r2SCAN+rVV10 gives C₁₂H₁₇BO₄S in P1̄ an electron effective mass of 30.00 m₀.
r2SCAN meta-GGA gives TlKCs₂F₆ in C2/m an electron effective mass of 0.89 m₀.
r2SCAN+rVV10 gives SrTe2 in Pnma an electron effective mass of 0.46 m₀.
r2SCAN+U predicts that Fe₄Mn₂BaO₁₁ in Cc has an electron effective mass of 5.80 m₀.